Calculations on Sc2Al2GaN5 (space group R-3m) with evGW0@r2SCAN yield a theoretical direct gap E$_g$,dir of 3.729 eV.

Calculations on stannite-type Cu$_2$CdSiTe$_4$ with DFT-r2SCAN yield a theoretical direct gap E$_g$,dir of 0.742 eV.

Calculations on BaPd$_2$S$_4$ (space group P2$_1$/m, #11) (+1.6% biaxial strain parallel to (001)) with DFT-HSE06 yield a theoretical direct gap E$_g$,dir of 2.096 eV.

With GW (G0W0@r2SCAN), we obtain for SiSe$_2$ (space group P2$_1$/c, #14) a theoretical direct gap E$_g$,dir of 3.840 eV.

With DFT-HSE06, we obtain for Mg$_2$YAsO$_6$ (space group R3, #146) a theoretical direct gap E$_g$,dir of 6.029 eV.

Calculations on Al$_2$GeS (space group I$\bar{4}$2d, #122) (pressurized to 6 GPa) with optB88-vdW yield a theoretical direct gap E$_g$,dir of 1.533 eV.

With DFT-HSE06, we obtain for RbKTiCl$_6$ (space group I$\bar{4}$, #82) (in the unit cell of RbKZrCl$_6$) a theoretical direct gap E$_g$,dir of 3.693 eV.

With SCAN+rVV10, we obtain for C6H2F4O2 (space group P21/c) a theoretical direct gap E$_g$,dir of 3.289 eV.

Calculations on HfZrPtS6 (space group Cm) with DD-PBE0 yield a theoretical direct gap E$_g$,dir of 1.778 eV.

With SOGGA11-X, we obtain for CdInGaGeN$_4$ (space group I$\bar{4}$, #82) (-2% axial strain in the [100] direction) a theoretical direct gap E$_g$,dir of 3.616 eV.

Calculations on C$_{16}$H$_{10}$CdN$_4$O$_2$ (space group P$\bar{1}$, #2) with HSE06+D3 yield a theoretical direct gap E$_g$,dir of 3.526 eV and a harmonic mean of the directional hole effective masses of 2.546 m_0.

Calculations on BeZn$_5$S$_4$Te$_2$ (space group R3, #146) with WC yield a theoretical direct gap E$_g$,dir of 1.116 eV.